Computed values

compound  case  theory  remark  result
hydroxylated wz-ZnO(0001) slab with a bridging OH surface density of 5.6 nm⁻²  MoF6 adsorbed, 1.08 nm² cell  transition-state theory on HSE06-D3(BJ)//r2SCAN+rVV10  not checked against measurements; includes a rearrangement of the surface; the polar slab has an unscreened field  Arrhenius activation energy of molecular desorption at 250 °C 3.31 eV; 150 °C rate constant for desorption as the intact molecule, as log10(k/s⁻¹) -22.1; 250 °C rate constant for desorption as the intact molecule, as log10(k/s⁻¹) -14.5; 350 °C rate constant for desorption as the intact molecule, as log10(k/s⁻¹) -9.4; 450 °C rate constant for desorption as the intact molecule, as log10(k/s⁻¹) -5.7
a-HfO₂ (6.7 OH/nm²)  (cyclopentadienyl)tris(dimethylamido)zirconium adsorbed on a full inhibitor layer of aniline (bound by aniline + OH* → C6H6N* + H2O; 4.2 per nm²), 1.19 nm² cell  transition-state theory on HSE06-D3(BJ)//r2SCAN+rVV10  not checked against measurements; one patch of a glass that a learned potential made; with estimated vibrations  Arrhenius activation energy of molecular desorption at 250 °C 0.68 eV; 150 °C rate constant for desorption as the intact molecule, as log10(k/s⁻¹) 10.8; 250 °C rate constant for desorption as the intact molecule, as log10(k/s⁻¹) 12.4
amorphous WO₃ slab with a surface OH density of 4.1 per nm², modeling the native oxide on tungsten  (1-ethyl-1,4-cyclohexadiene)(ethylbenzene)ruthenium adsorbed, 1.46 nm² cell  transition-state theory on r2SCAN+rVV10  not checked against measurements; an electron probably moves on adsorption; crowded by its periodic images; one patch of a glass that a learned potential made; the adsorbed molecule is an ion  Arrhenius activation energy of molecular desorption at 250 °C 1.09 eV; log10 of the desorption prefactor of the molecularly adsorbed species in s⁻¹ at 250 °C 17.9; 150 °C rate constant for desorption as the intact molecule, as log10(k/s⁻¹) 4.8; 250 °C rate constant for desorption as the intact molecule, as log10(k/s⁻¹) 7.4; 350 °C rate constant for desorption as the intact molecule, as log10(k/s⁻¹) 9.0; 450 °C rate constant for desorption as the intact molecule, as log10(k/s⁻¹) 10.2
Cu2O(100) with 5.6 bridging OH per nm² (a model of copper's native oxide), carrying the product of O-H* + WF6 → O-WF5* + HF  H2 adsorbed, 1.43 nm² cell  transition-state theory on r2SCAN+rVV10  not checked against measurements  Arrhenius activation energy of molecular desorption at 250 °C 0.01 eV; log10 of the desorption prefactor of the molecularly adsorbed species in s⁻¹ at 250 °C 13.0; 150 °C rate constant for desorption as the intact molecule, as log10(k/s⁻¹) 12.9; 250 °C rate constant for desorption as the intact molecule, as log10(k/s⁻¹) 12.9; 350 °C rate constant for desorption as the intact molecule, as log10(k/s⁻¹) 12.9; 450 °C rate constant for desorption as the intact molecule, as log10(k/s⁻¹) 12.9
pristine Ir(111)  tetrakis(dimethylamido)hafnium adsorbed on a full inhibitor layer of (dimethylamino)trimethylsilane (bound by SiMe3(NMe2) → SiC5H14N* + ½ H2; 1.9 per nm²), less one molecule per cell,, 1.59 nm² cell  transition-state theory on rev-vdW-DF2//r2SCAN+rVV10  not checked against measurements; with estimated vibrations  Arrhenius activation energy of molecular desorption at 250 °C 2.36 eV; 150 °C rate constant for desorption as the intact molecule, as log10(k/s⁻¹) -3.7; 250 °C rate constant for desorption as the intact molecule, as log10(k/s⁻¹) 1.7; 350 °C rate constant for desorption as the intact molecule, as log10(k/s⁻¹) 5.4
amorphous SiO₂ (4.1 OH per nm²) after chemisorption of (ethylcyclopentadienyl)(pyrrolyl)ruthenium as O-Ru(EtCp)* at O-H* sites with release of pyrrole  H2 adsorbed, 1.45 nm² cell  transition-state theory on optB88-vdW//r2SCAN+rVV10  not checked against measurements; one patch of a glass that a learned potential made; the precursor's own reaction is doubtful; the slab has a lower form  Arrhenius activation energy of molecular desorption at 250 °C 0.25 eV; 150 °C rate constant for desorption as the intact molecule, as log10(k/s⁻¹) 12.2; 250 °C rate constant for desorption as the intact molecule, as log10(k/s⁻¹) 12.8
pristine W(110)  tetrakis(dimethylamido)hafnium adsorbed on a full inhibitor layer of dichlorodimethylsilane (bound by SiMe2Cl2 → SiC2H6* + 2 Cl*; 2.0 per nm²), 1.48 nm² cell  transition-state theory on optB88-vdW//r2SCAN+rVV10  not checked against measurements; the inhibitors move aside, over an unknown barrier; with estimated vibrations  Arrhenius activation energy of molecular desorption at 250 °C 0.80 eV; 150 °C rate constant for desorption as the intact molecule, as log10(k/s⁻¹) 9.5; 250 °C rate constant for desorption as the intact molecule, as log10(k/s⁻¹) 11.4; 350 °C rate constant for desorption as the intact molecule, as log10(k/s⁻¹) 12.6
θ-TaN(0001) surface with NH at full coverage in place of the next N layer  bis(ethylcyclopentadienyl)ruthenium adsorbed, 0.89 nm² cell  transition-state theory on rev-vdW-DF2//r2SCAN+rVV10  not checked against measurements; a structure isn't fully relaxed; crowded by its periodic images; its electronic state is in doubt  Arrhenius activation energy of molecular desorption at 250 °C 0.78 eV; 150 °C rate constant for desorption as the intact molecule, as log10(k/s⁻¹) 8.2; 250 °C rate constant for desorption as the intact molecule, as log10(k/s⁻¹) 10.0; 350 °C rate constant for desorption as the intact molecule, as log10(k/s⁻¹) 11.2; 450 °C rate constant for desorption as the intact molecule, as log10(k/s⁻¹) 12.1